Computed values

monoclinic K2 Se1 Sn1 Te1 [P2_1/m]
functional: GGA-PBEsol
remark: doubtful
static dielectric constant: 13.6

tetragonal Cu1 Sc1 Se2 [P-42_1m]
functional: GAM
remark: doubtful
static dielectric constant: 35.3

K4H2SeSI2 [Pm]
functional: r2SCAN+D3(BJ)-ATM
static dielectric constant: 5.4

tetragonal Cs2 H5 K1 O1 Zr1 [I4mm], uniaxial strain ∥ [100]: +1%
functional: r²SCAN
static dielectric constant: 9.8